First-principles data

transition-state theory on ωB97M-V//r2SCAN+rVV10 run on amorphous SiO₂ surface with an OH density of 4.1 nm⁻², reaction O-H* + HfCp(OMe)3 → O-Hf(C5H5)(OMe)2* + MeOH (HfCp(OMe)3 = (cyclopentadienyl)trimethoxohafnium), 10 Pa gas pressure, 1.45 nm² cell (remark: r2SCAN+rVV10 missed its lab check on sticking probabilities; one patch of a glass that a learned potential made; the slab has a lower form) finished: log10 of the net rate per site in s⁻¹ at 150 °C, ignoring competing reactions = 4.1, log10 of the net rate per site in s⁻¹ at 250 °C, ignoring competing reactions = 4.0, log10 of the net rate per site in s⁻¹ at 350 °C, ignoring competing reactions = 3.1, log10 of the net rate per site in s⁻¹ at 450 °C, ignoring competing reactions = 1.9
transition-state theory on optB88-vdW//r2SCAN+rVV10 run on bare Ru(0001), reaction Ru(cymene)(chd) → C16H21Ru* + H* (by C-H scission; Ru(cymene)(chd) = (1,3-cyclohexadiene)(p-cymene)ruthenium) at a full inhibitor layer of (dimethylamino)trimethylsilane (bound by SiMe3(NMe2) → SiC5H14N* + ½ H2; 1.9 per nm²), 1.57 nm² cell, gas at 10 Pa (remark: not checked against measurements; assumes that the H is carried off; the inhibitors move aside, over an unknown barrier; with estimated vibrations) finished: log10 of the net rate per site in s⁻¹ at 150 °C, ignoring competing reactions = -12.9, log10 of the net rate per site in s⁻¹ at 250 °C, ignoring competing reactions = -11.0, log10 of the net rate per site in s⁻¹ at 350 °C, ignoring competing reactions = -9.6